thallium gallium diselenide (TlGaSe2) (I222) (+3% [010] uniaxial strain) was studied in GGA-PBE, where its harmonic mean of the directional hole effective masses equals 0.569 m₀, its total energy per atom referenced to zero strain equals 1.874 meV/atom and its longitudinal stress in uniaxial tension (+) or compression (−) equals 0.739 GPa. Ge1 Si9 (R3m) was studied in GFN1-xTB (tight binding), where its harmonic mean of the directional hole effective masses equals 0.291 m₀. Within r2SCAN meta-GGA, γ-Si3N4 (Fd-3m) (+0.75% biaxial strain in the (001) plane) (remark: doubtful) is found to have a harmonic mean of the directional hole effective masses of 0.757 m₀. Measurements on Te (P3121) find a hole mass of 0.19 m_e (density-of-states). Within GGA-PBE, trigonal tellurium is found to have a harmonic mean of the directional hole effective masses of 0.116 m₀.